Calculated properties

BaNiGe [Pnma], Sb substituting for Ge, 1 in 8
functional: r2SCAN+SOC
remark: doubtful: it includes the strain energy of another functional's geometry
substitution energy: -0.61 eV

Bi4Ge3O12 [I-43d]
functional: hybrid DFT (HSE06)
remark: doubtful: it includes the strain energy of another functional's geometry
formation energy per atom: -1.47 eV/atom

beta-Al2TiO5, point defect Pd_Al, 25% Pd
functional: DFT-PBEsol
total spin magnetic moment of the cell: 1 Bohr magnetons
highest spin magnetic moment among all atomic sites: 0.513 Bohr magnetons

wolframite-type ScTaO4
functional: hybrid DFT (HSE06)
a-axis lattice constant: 4.801 Å
unit-cell parameter b: 5.686 Å
c: 5.109 Å
volumetric mass density: 6.906 g/cm3
average nearest-neighbor distance: 1.951 Å
conventional unit-cell parameter β: 91.44 °

thallium mercury selenide Tl2HgSe2 [P21/c]
functional: evGW0@r2SCAN
calculated maximum bandgap in the neighbourhood of the Fermi energy: 1.040 eV
calculated occupied-unoccupied gap: 1.040 eV

barium mercury antimonide Ba2HgSb2 [Cmc21], (100) surface plane, 7.3 Å film
functional: DFT (r2SCAN)
ionisation energy: 3.78 eV

cesium strontium zinc sulfide Cs2SrZn2S4 [C2/m]
functional: r2SCAN+D3(BJ)-ATM
CBM effective mass: 0.31 m₀

gallium bismuth oxide GaBiO4 [Cmmm], point defect Cl_O (next to 1 Bi and 2 Ga), 1 in 16
functional: PBEsol+D3(BJ)
remark: doubtful: it includes the strain energy of another functional's geometry
substitution energy: 1.22 eV